Simulation summary

## TaTiW2 (P2/m)
r2SCAN+SOC results
volume: 16.4 Å³ per atom

## TaWS3Te (P3m1), [1-100] axis strained uniaxially by +2%
rVV10 results
volume: 21.3 Å³ per atom

## Fe5Al4Si (P4/mmm)
PBEsol results
density of states within about 0.2 eV of the Fermi level: 1.014 states/eV per atom
spin polarisation near the Fermi level: -56.24 %
shear modulus (Hill average): 119.5 GPa
Young's modulus (Hill average): 299.4 GPa
elastic constant C11: 315.0 GPa
elastic constant C12: 152.5 GPa

## Nb2Ni3Co (R-3m)
PBEsol results
remark: without LO-TO splitting
top optical phonon: 397 cm⁻¹

## K4Na2PBi (P-6m2)
HSE06 results
density: 2.614 g/cm³
mean distance to the nearest neighbour: 3.287 Å
lattice constant a: 5.488 Å
lattice constant c: 10.77 Å
mean distance from the Bi site to its 3 nearest neighbours: 3.168 Å

## Ca2ZnCdSi2 (C2/m)
PBEsol results
bulk modulus: 54 GPa

## tantalum phosphide (I41md), (001) plane strained biaxially by -0.8%
Hartree-Fock+SOC results
volume: 16.2 Å³ per atom

## Hf2ZrN (Cmmm), [010] axis strained uniaxially by +2.4%
r2SCAN results
remark: without LO-TO splitting
top optical phonon: 609 cm⁻¹